Computed values

Compound  Symmetry  Case  Functional  Bader charge of the I atom (defect charge +2) [e]
cubic AlAs₄In₃  P4̄3m  I substitutional on As, alloy with an ordered atomic arrangement  r2SCAN+rVV10  -0.57